First-principles data

| compound | symmetry | system | theory | result |
|---|---|---|---|---|
| diamond cubic elemental silicon | - | Nᵢ–Hᵢ center | HSE06 | complex binding energy for (Hᵢ-Nᵢ)⁰ formed from Hᵢ¹⁺ + Nᵢ¹⁻ (positive means attraction) 2.74 eV |
| C₁₄H₁₃N₅OZn | P-1, triclinic | neutral V_{N} defect, Wyckoff 2i, x = 0.09, y = 0.87, z = 0.09, nitrogen-rich growth | r²SCAN+rVV10 | formation energy without structural relaxation 0.85 eV; variation of the total magnetic moment 0.9 Bohr magnetons |
| TbPtIn | P-62m | (10-10) surface, ending in Tb over Pt | r2SCAN | work function Φ 3.5 eV |
| alpha-aluminium oxide | - | V_{O}–Hf_{Al} center | HSE06 | complex binding energy for (Hf_{Al}-V_{O})³⁺ formed from Hf_{Al}¹⁺ + V_{O}²⁺ (positive means attraction) -1.10 eV; complex binding energy for (Hf_{Al}-V_{O})²⁺ formed from Hf_{Al}¹⁺ + V_{O}¹⁺ (positive means attraction) -0.20 eV; complex binding energy for (Hf_{Al}-V_{O})¹⁺ formed from Hf_{Al}¹⁺ + V_{O}⁰ (positive means attraction) 0.53 eV; complex binding energy for (Hf_{Al}-V_{O})⁰ formed from Hf_{Al}⁰ + V_{O}⁰ (positive means attraction) 1.85 eV; complex binding energy for (Hf_{Al}-V_{O})¹⁻ formed from Hf_{Al}¹⁻ + V_{O}⁰ (positive means attraction) 2.72 eV; complex binding energy for (Hf_{Al}-V_{O})²⁻ formed from Hf_{Al}¹⁻ + V_{O}¹⁻ (positive means attraction) 3.34 eV |